AgCd<sub>2</sub>GaSe<sub>4</sub> (100) (space group I-42m, tetragonal), 15.0 Å thick | r2SCAN+rVV10 | surface energy: 0.70 J/m2
WMoAl2 (space group P4mm), (110) surface, 9.1 Å film | PBEsol | surface energy: 2.11 J/m2
Zr<sub>4</sub>GaSi (101) (space group P4/mcc, tetragonal), 6.2 Å thick | PBEsol | surface energy: 2.03 J/m2
PbCd<sub>4</sub>Te<sub>5</sub> (100) (space group Imm2, orthorhombic), 9.2 Å thick | PET-OMat-S (machine-learned potential) | surface energy: 0.17 J/m2